Calculated properties

Task: estimate the r2SCAN meta-GGA result for an In atom (bonded to 6 O; 2.62 Å from the defect) at an O vacancy holding two H (charge +2; as one H on metal and a hydroxyl; the missing O was bonded to 3 In; nearest metals In at 2.0 Å, In at 2.1 Å, In at 2.3 Å, Zn at 3.4 Å and In at 3.6 Å) in non-crystalline In-Zn oxide of metal composition In:Zn = 5:1 (remark: not checked against measurements; a learned potential made the glass; without the cell's charged background, about 0.2 eV higher per unit of positive charge; with the core hole its sign may differ).
Answer: In 1s XPS binding energy shift (initial-state approximation) referenced to the mean of all In sites in the defect-free film -0.28 eV and initial-state In 1s core-level binding energy shift relative to the same atom in the defect-free structure 0.41 eV

Q: What does r2SCAN + one-dimensional multiphonon theory with HSE06 coupling give for a H interstitial next to a Cu dopant on a Ga site (H_i–Cu_Ga) in zinc-blende GaAs (F-43m, no. 216) (net spin 1 μB at charge 0 and 0 μB at charge -1) (remark: depends on the cell's size; from an extrapolated curve; near or past the s-wave limit, so it only shows fast capture; such values missed their lab check badly, and real capture can be far faster)?
A: The hole capture cross section by direct multiphonon emission at 300 K for the defect in charge state -1 is 8.7e-14 cm².